1. Cr2ZrVO6 (R3, #146), temperature: 300: Boltzmann equation in r²SCAN (remark: without scattering by spins) directionally averaged lattice thermal conductivity κL at 300 K from the r2SCAN phonon BTE 15.36 W/mK, smallest eigenvalue of the κL tensor at 300 K (r2SCAN-BTE) 14.22 W/mK, ratio of largest to smallest principal lattice thermal conductivity at 300 K from the phonon Boltzmann equation at the r²SCAN level 1.24
2. GaSi2PO2N4 (P1, #1), temperature: 300: Boltzmann equation in r²SCAN directionally averaged lattice thermal conductivity κL at 300 K from the r2SCAN phonon BTE 41.30 W/mK, lowest directional κL at 300 K (r2SCAN) 34.9 W/mK, ratio of largest to smallest principal lattice thermal conductivity at 300 K from the phonon Boltzmann equation at the r²SCAN level 1.31, ⟨Γ/ω⟩ (phonon BTE, r2SCAN, 300 K) 0.56 %, r2SCAN BTE coherent share of κ_lat at 300 K 0.27 %